DFT results

1. F substituting for N in a TiN(001)/monoclinic HfO2(010)/TiN(001) stack carrying 3.7 extra O atoms per nm², interface 1, electrode-side interfacial plane, coordination 5 Ti, 9.4×10^13 cm^-2: DFT-PBEsol (remark: one site in one model; only its sign was checked against measurements) electron barrier shift (positive for an increase in effective work function) 0.00 eV